compound & symmetry & theory & result \\
\hline
ScZnSn2 & P4/mmm & r2SCAN & electron occupation of the 5p subshell per tin atom 3.0; occupied Sn 5p band center relative to the Fermi level -3.50 eV \\
CH6ClN2NaO2 & Pmn21 & r2SCAN+rVV10 & electron occupation of the 1s subshell per hydrogen atom 0.4; barycentre of the filled part of the H 1s band referenced to the valence band edge Ev -6.84 eV; electron occupation of the 3p subshell per chlorine atom 5.7; barycentre of the filled part of the Cl 3p band referenced to the valence band edge Ev -0.88 eV \\
C8H20I4N2Pb & P21/c & r2SCAN+rVV10 & electron occupation of the 2p subshell per nitrogen atom 3.6; barycentre of the filled part of the N 2p band referenced to the valence band edge Ev -8.64 eV; electron occupation of the 1s subshell per hydrogen atom 0.6; barycentre of the filled part of the H 1s band referenced to the valence band edge Ev -6.00 eV; electron occupation of the 6s subshell per lead atom 2.0; barycentre of the filled part of the Pb 6s band referenced to the valence band edge Ev -6.92 eV \\
GdO(OH) & P21/m & r2SCAN & electron occupation of the 1s subshell per hydrogen atom 0.3; barycentre of the filled part of the H 1s band referenced to the valence band edge Ev -5.80 eV \\
C6H6BrN5 & P21 & r2SCAN+rVV10 & electron occupation of the 2p subshell per carbon atom 2.6; barycentre of the filled part of the C 2p band referenced to the valence band edge Ev -5.33 eV; electron occupation of the 1s subshell per hydrogen atom 0.6; barycentre of the filled part of the H 1s band referenced to the valence band edge Ev -6.61 eV; electron occupation of the 2p subshell per nitrogen atom 3.2; barycentre of the filled part of the N 2p band referenced to the valence band edge Ev -4.98 eV \\
LaNbO4 & P2/c & r2SCAN & electron occupation of the 2p subshell per oxygen atom 4.8; barycentre of the filled part of the O 2p band referenced to the valence band edge Ev -1.99 eV \\
C5H2Br2S3 & P21/c & r2SCAN+rVV10 & electron occupation of the 2p subshell per carbon atom 3.0; electron occupation of the 1s subshell per hydrogen atom 0.6; barycentre of the filled part of the H 1s band referenced to the valence band edge Ev -6.86 eV; electron occupation of the 3p subshell per sulfur atom 3.9; barycentre of the filled part of the S 3p band referenced to the valence band edge Ev -3.80 eV; electron occupation of the 4p subshell per bromine atom 5.0 \\
CeAm2O6 & P-3m1 & r2SCAN & electron occupation of the 5d subshell per cerium atom 1.3; occupied Ce 5d band center relative to the Fermi level -3.97 eV; electron occupation of the 4f subshell per cerium atom 0.9; occupied Ce 4f band center relative to the Fermi level -2.36 eV; electron occupation of the 6d subshell per americium atom 1.2; occupied Am 6d band center relative to the Fermi level -4.15 eV \\
Sr2Hf3S8 & C2/m & r2SCAN+rVV10 & electron occupation of the 5d subshell per hafnium atom 2.6; electron occupation of the 3p subshell per sulfur atom 4.9; barycentre of the filled part of the S 3p band referenced to the valence band edge Ev -1.96 eV \\
Mg6PdSb2 & P-62m & r2SCAN & electron occupation of the 4d subshell per palladium atom 9.7; occupied Pd 4d band center relative to the Fermi level -3.25 eV; electron occupation of the 5s subshell per antimony atom 1.9; occupied Sb 5s band center relative to the Fermi level -9.50 eV; electron occupation of the 5p subshell per antimony atom 4.9; occupied Sb 5p band center relative to the Fermi level -2.78 eV \\
MoZn6 & Fm-3m & r2SCAN & electron occupation of the 4d subshell per molybdenum atom 6.4; occupied Mo 4d band center relative to the Fermi level -1.08 eV; electron occupation of the 3d subshell per zinc atom 10; occupied Zn 3d band center relative to the Fermi level -6.84 eV \\
Pd6CuSb & P4/mmm & r2SCAN & electron occupation of the 5p subshell per antimony atom 3.0; occupied Sb 5p band center relative to the Fermi level -4.86 eV \\
CaLaAu4Zn2 & P4/mmm & r2SCAN & electron occupation of the 5d subshell per lanthanum atom 2.6; occupied La 5d band center relative to the Fermi level -2.98 eV; electron occupation of the 4f subshell per lanthanum atom 0.2; occupied La 4f band center relative to the Fermi level -2.59 eV; electron occupation of the 5d subshell per gold atom 9.7; occupied Au 5d band center relative to the Fermi level -4.66 eV \\
ScRuPtAl & Pmmm & r2SCAN & electron occupation of the 3d subshell per scandium atom 1.8; occupied Sc 3d band center relative to the Fermi level -3.03 eV; electron occupation of the 4d subshell per ruthenium atom 7.6; occupied Ru 4d band center relative to the Fermi level -2.22 eV; electron occupation of the 5d subshell per platinum atom 9.0; occupied Pt 5d band center relative to the Fermi level -4.19 eV \\
BaIr2Al5 & Immm & r2SCAN & electron occupation of the 5p subshell per barium atom 6.0; occupied Ba 5p band center relative to the Fermi level -13.49 eV; electron occupation of the 5d subshell per iridium atom 8.3; occupied Ir 5d band center relative to the Fermi level -3.27 eV; electron occupation of the 3p subshell per aluminum atom 2.2; occupied Al 3p band center relative to the Fermi level -3.27 eV \\
TaCrGa & Imma & r2SCAN & electron occupation of the 4p subshell per gallium atom 2.5; occupied Ga 4p band center relative to the Fermi level -3.69 eV \\
Ca2CuGa & P21/m & r2SCAN & electron occupation of the 3d subshell per copper atom 9.8; occupied Cu 3d band center relative to the Fermi level -3.07 eV; electron occupation of the 4s subshell per gallium atom 1.6; occupied Ga 4s band center relative to the Fermi level -6.13 eV; electron occupation of the 4p subshell per gallium atom 3.4; occupied Ga 4p band center relative to the Fermi level -1.64 eV \\
K4PbNp3O12 & Im-3m & r2SCAN+U & electron occupation of the 3p subshell per potassium atom 6.0; barycentre of the filled part of the K 3p band referenced to the valence band edge Ev -12.49 eV; electron occupation of the 6s subshell per lead atom 1.8; barycentre of the filled part of the Pb 6s band referenced to the valence band edge Ev -5.35 eV; electron occupation of the 6p subshell per lead atom 0.8; barycentre of the filled part of the Pb 6p band referenced to the valence band edge Ev -3.82 eV \\
Y2Pt7Ga12 & P-6 & r2SCAN & electron occupation of the 4p subshell per gallium atom 2.2; occupied Ga 4p band center relative to the Fermi level -4.41 eV \\
C13H16N2O4 & P21 & r2SCAN+rVV10 & electron occupation of the 2p subshell per nitrogen atom 3.3; barycentre of the filled part of the N 2p band referenced to the valence band edge Ev -5.33 eV \\
Sc2ZrNi2 & P4/mbm & r2SCAN & electron occupation of the 3d subshell per scandium atom 1.8; occupied Sc 3d band center relative to the Fermi level -1.61 eV; electron occupation of the 4d subshell per zirconium atom 3.4; occupied Zr 4d band center relative to the Fermi level -1.86 eV; electron occupation of the 3d subshell per nickel atom 8.8; occupied Ni 3d band center relative to the Fermi level -2.18 eV \\
Cs2Pt(CN)4 & Imma & r2SCAN & electron occupation of the 5p subshell per cesium atom 6.0; barycentre of the filled part of the Cs 5p band referenced to the valence band edge Ev -6.58 eV; electron occupation of the 5d subshell per platinum atom 8.6; barycentre of the filled part of the Pt 5d band referenced to the valence band edge Ev -2.29 eV; electron occupation of the 2p subshell per carbon atom 2.6; barycentre of the filled part of the C 2p band referenced to the valence band edge Ev -3.35 eV \\
PbAsO2Cl & P212121 & r2SCAN & electron occupation of the 4p subshell per arsenic atom 1.7; barycentre of the filled part of the As 4p band referenced to the valence band edge Ev -3.64 eV; electron occupation of the 2p subshell per oxygen atom 4.9; barycentre of the filled part of the O 2p band referenced to the valence band edge Ev -3.08 eV; electron occupation of the 3p subshell per chlorine atom 5.5; barycentre of the filled part of the Cl 3p band referenced to the valence band edge Ev -1.56 eV \\
Cu12Au3Ga & P4/mmm & r2SCAN & electron occupation of the 4p subshell per gallium atom 2.8; occupied Ga 4p band center relative to the Fermi level -4.17 eV \\
Y4NS2 & R-3m & r2SCAN & electron occupation of the 4d subshell per yttrium atom 1.8; occupied Y 4d band center relative to the Fermi level -2.73 eV; electron occupation of the 2p subshell per nitrogen atom 4.2; occupied N 2p band center relative to the Fermi level -3.76 eV; electron occupation of the 3p subshell per sulfur atom 4.7; occupied S 3p band center relative to the Fermi level -5.11 eV \\
Cs2Pb(SeO3)2 & R-3m & r2SCAN & electron occupation of the 5p subshell per cesium atom 6.0; barycentre of the filled part of the Cs 5p band referenced to the valence band edge Ev -7.12 eV; electron occupation of the 6s subshell per lead atom 1.9; barycentre of the filled part of the Pb 6s band referenced to the valence band edge Ev -5.62 eV; electron occupation of the 6p subshell per lead atom 0.9; barycentre of the filled part of the Pb 6p band referenced to the valence band edge Ev -3.56 eV \\
SrIrCuAl5 & Imm2 & r2SCAN & electron occupation of the 5d subshell per iridium atom 8.3; occupied Ir 5d band center relative to the Fermi level -3.27 eV; electron occupation of the 3d subshell per copper atom 9.7; occupied Cu 3d band center relative to the Fermi level -3.97 eV; electron occupation of the 3p subshell per aluminum atom 2.3; occupied Al 3p band center relative to the Fermi level -3.39 eV \\
PrPdSn & Pnma & r2SCAN & electron occupation of the 5d subshell per praseodymium atom 2.1; occupied Pr 5d band center relative to the Fermi level -2.09 eV; electron occupation of the 4d subshell per palladium atom 9.3; occupied Pd 4d band center relative to the Fermi level -3.07 eV; electron occupation of the 5s subshell per tin atom 1.4; occupied Sn 5s band center relative to the Fermi level -7.51 eV \\
Fe(SCN)2 & C2/m & r2SCAN+rVV10 & electron occupation of the 3d subshell per iron atom 6.3; barycentre of the filled part of the Fe 3d band referenced to the valence band edge Ev -3.19 eV; electron occupation of the 2p subshell per carbon atom 2.1; barycentre of the filled part of the C 2p band referenced to the valence band edge Ev -5.64 eV; electron occupation of the 2p subshell per nitrogen atom 3.7; barycentre of the filled part of the N 2p band referenced to the valence band edge Ev -5.37 eV \\
SrThI6 & C2/c & r2SCAN+rVV10 & electron occupation of the 6d subshell per thorium atom 2.3; electron occupation of the 5f subshell per thorium atom 0.6; barycentre of the filled part of the Th 5f band referenced to the valence band edge Ev -0.74 eV; electron occupation of the 5p subshell per iodine atom 5.4; barycentre of the filled part of the I 5p band referenced to the valence band edge Ev -1.14 eV \\
Lu3TaO7 & C2221 & r2SCAN & electron occupation of the 2p subshell per oxygen atom 4.9; barycentre of the filled part of the O 2p band referenced to the valence band edge Ev -2.54 eV \\
RbUWO6 & Imma & r2SCAN+U & electron occupation of the 4p subshell per rubidium atom 6.0; barycentre of the filled part of the Rb 4p band referenced to the valence band edge Ev -10.42 eV; electron occupation of the 6d subshell per uranium atom 1.6; barycentre of the filled part of the U 6d band referenced to the valence band edge Ev -3.94 eV; electron occupation of the 5f subshell per uranium atom 2.5; barycentre of the filled part of the U 5f band referenced to the valence band edge Ev -1.50 eV \\